Simulation summary

Q: What does MACE-MPA-0 (machine-learned potential) give for a neutral Sc vacancy in ScGaN2 in R-3m (28-atom cell, from the pure elements)?
A: The formation energy is 5.02 eV.

Task: estimate the HSE06 hybrid DFT result for the (100) surface of tetragonal GeS4Sc2 in I-4m2, No. 119 (5.2-Å-thick slab).
Answer: calculated band gap 1.77 eV

Q: What does DFT-LDA give for rhombohedral AuCrS2 in R-3m, No. 166?
A: The largest spin moment on one atom is 2.672 μB.

Q: What does r2SCAN meta-GGA give for the (100) surface of orthorhombic HfO4Sn in Cmmm, No. 65 (6.8-Å-thick slab)?
A: The calculated smallest direct gap is 2.392 eV.

Q: What does HSE06 hybrid DFT give for a sheet of Sn2SSe3 in Pm (2 layers)?
A: The calculated band gap is 1.35 eV.

Q: What does GGA-PBE give for a film, in (001) orientation, of titanium monosilicide (t ≈ 10 Å, outermost Si atoms replaced with Al)?
A: The density of states within about 0.2 eV of the Fermi level is 0.777 states/eV per atom, the spin polarisation near the Fermi level is -8.38 % and the largest spin moment on one atom is 0.552 μB.

Task: estimate the GGA-PBE result for rhombohedral CaCdGe2Li4 in R-3m, No. 166.
Answer: density of states within about 0.4 eV of the Fermi level 0.257 states/eV per atom

Q: What does GGA-PBEsol give for the (110) surface of AgI in Fm-3m (6.3 Å film)?
A: The mean distance to the nearest neighbour is 2.922 Å, the distance between the film's outermost nuclei is 4.269 Å and the shortest distance between two atoms is 2.846 Å.

Task: estimate the GGA-PBE result for the (11-20) surface of wurtzite gallium monophosphide (5.8-Å-thick slab).
Answer: mean distance to the nearest neighbour 2.352 Å, distance between the film's outermost nuclei 4.254 Å and shortest distance between two atoms 2.323 Å

Q: What does GGA-PBEsol give for monoclinic Ge5Pb in P21, No. 4?
A: The mean distance from Pb to its 4 nearest neighbours is 2.818 Å.

Q: What does GGA-PBEsol give for the (11-20) surface of WC-type niobium(III) nitride (5.9-Å-thick slab)?
A: The surface energy is 3.17 J/m2.

Q: What does PBE+D3(BJ) give for the (100) surface of tetragonal AlIn2Sb3 in I-4m2, No. 119 (6.8-Å-thick slab) (remark: doubtful: it includes the strain energy of another functional's geometry)?
A: The surface energy is 0.65 J/m2.